K₂NiH₄ in I4/mmm | r2SCAN meta-GGA | formation energy -0.26 eV per atom
PbMgSSe in Cm | DFT (PBEsol) | formation energy -0.89 eV per atom
YTe (yttrium monotelluride) in P6₃/mmc | PET-OMAD-S (machine-learned potential) | formation energy -1.42 eV per atom
Ca₂LiZn₃Al₄ in P4̄m2 | DFT (PBEsol) | formation energy -0.22 eV per atom